Crystal	Case	Functional	Mean length of the Al–F bonds [Å]	Mean aluminum–oxygen distance for inner-sphere water ligands [Å]	H-bond count with outer waters (solute as donor)	Number of hydrogen bonds donated to the solute by outer-shell water molecules
[AlF$_5$(H$_2$O)]²⁻ in aqueous solution	geometry: octahedral, multiplicity: 1	B3LYP-D4/C-PCM with 12 explicit outer waters	1.822	2.009	2	8